Simulation summary

Within optB88-vdW, Cu6Pt (R-3) (remark: doubtful: it includes the strain energy of another functional's geometry) is found to have a heat of formation of -0.06 eV per atom.